Calculated properties

Compound & Space group & System & Method & Frequency below which heat is carried in 100 nm grains (50%) [cm-1] & Frequency below which heat is carried in 100 nm grains (90%) [cm-1] \\
\hline
CuCr3O8 & C2/m, No. 12 & T/K = 600 & r2SCAN+U & 97 & 360 \\
Mg6SiO8 & Fm-3m, No. 225 & T/K = 600 & r2SCAN & 158 & 430 \\
ZnCoP2O7 & P2_1/c, No. 14 & T/K = 600 & r2SCAN+U & 67 & 329 \\
molybdenum dioxydifluoride & Cmcm, No. 63 & T/K = 600 & r2SCAN+rVV10 & 123 & 913 \\
PbZrO3 & P21/c & at 300 K & r2SCAN & 48 & 273 \\
beta-strontium hafnium sulfide & - & T/K = 600 & r2SCAN & 49 & 129 \\
Sr2ZnSbP & P2_1/m, No. 11 & T/K = 600 & r2SCAN+rVV10 & 49 & 109 \\
In3AsSe3 & Pmn2_1, No. 31 & T/K = 600 & r2SCAN+rVV10 & 41 & 112 \\